Calculated properties

Ba3Ge6O9N4 in #143 / DFT-r2SCAN / mean Bader charge (Ba): 1.66 e / mean Bader charge (Ge): 2.30 e / mean Bader charge (O): -1.34 e / mean Bader charge (N): -1.69 e
δ-TiH2 / DFT-r2SCAN / mean Bader charge (Ti): 1.50 e / mean Bader charge (H): -0.75 e